an individual Si atom on an uncovered InAs(110) substrate was studied in r2SCAN+rVV10 (remark: a lower site may have been missed), where its minimum adatom–As distance at the TS of the lowest-barrier hop equals 2.37 angstrom, its saddle-point height over the outermost atom of the clean surface, lowest-energy hopping path equals 1.51 angstrom, its Bader charge in the transition state (TS) of the easiest hop equals 0.38 e and its magnitude of the adatom's Hirshfeld magnetic moment (spin only) at the easiest hop's transition state equals 0.00 μ_B.